Calculated properties

| compound | symmetry | method | remark | ΔHf [eV/atom] | expt. |
|---|---|---|---|---|---|
| cubic NbLiO₃ | - | SevenNet-l3i5 (machine-learned potential) | - | -2.3 | NbLiO3 (hexagonal, R3c): formation enthalpy = -1365.2 kJ/mol, or -2.8299 eV/atom (298 K) |
| BiNbNa₂O₆ | R3̄ | revPBE | - | -1.6 | - |
| ZrSiGe | F222 | GGA-PBEsol | - | -0.6 | - |
| ordered HgS₀.₅Se₀.₅ | Cm | LDA | doubtful: it includes the strain energy of another functional's geometry | -0.2 | - |
| Co₂Sr | Fd3̄m | GGA-PBEsol | - | 0.4 | - |
| Zn₅MgO₆ | R3 | GGA-PBE | doubtful: it includes the strain energy of another functional's geometry | -1.6 | - |
| SnTiO₄ | R3̄m | LDA | doubtful: it includes the strain energy of another functional's geometry | -2.5 | - |
| CsLiNb2O6 | R32 | GGA-PBE | doubtful: it includes the strain energy of another functional's geometry | -2.3 | - |